First-principles data

| Formula | Space group | System | Method | Remark | Result |
|---|---|---|---|---|---|
| ordered ZrTe1.5Se0.5 | - | nanosheet | DFT-LDA | doubtful: it includes the strain energy of another functional's geometry | formation energy from the elements -0.91 eV atom⁻¹ |
| Ru2LaKO6 | Amm2, No. 38 | - | MACE-MPA-0 (machine-learned potential) | - | bulk modulus B 143 GPa |
| Zn6S2Se3Te | P3m1, No. 156 | - | DFT (PBEsol) | doubtful: the gap is so narrow that the bands may be inverted | mh* (harmonic average over directions) 0.268 mₑ |
| In5P3As2 | R3m | +1.5% uniaxial strain along [0001], other dimensions held | DFT (PBEsol) | - | strain energy 2.036 meV atom⁻¹; tension-positive uniaxial stress 1.671 GPa |